Computed values

Bi5SbTe9 [Cm, No. 8] | r2SCAN+D3(BJ) | enthalpy of formation -0.24 eV/atom
(001)-oriented GaInTe3 surface [P21/c, No. 14], 22.1 Å thick film | HSE | electron affinity 4.10 eV
(010)-oriented HT-PtTiGe surface [Pnma, No. 62], 7.7 Å thick film | r²SCAN | E_vac − E_F 4.60 eV
BiCuPd14 [Amm2, No. 38], neutral palladium vacancy (VPd) (site 4 of 7), 32-atom cell, chemical potentials of the pure elements | PET-OMat-S (machine-learned potential) | ΔE_f 1.27 eV
(100)-oriented BaHAt surface [P4/nmm, No. 129], 9.4 Å thick film | r²SCAN | calculated band gap 3.39 eV
Ca2VO4 [Pbam], (010) surface, 9.2 Å film | HSE | electron affinity 1.05 eV
Hf3Zr3GaSb2 [P-62m], (10-10) surface, 19.5 Å film | HSE | E_vac − E_F 3.60 eV
Bi2Sn2KRb [P3m1, No. 156], tellurium replacing bismuth (TeBi) (site 2 of 2), 1 of 8 replaced | HSE | calculated gap between the highest occupied and lowest unoccupied levels 0.000 eV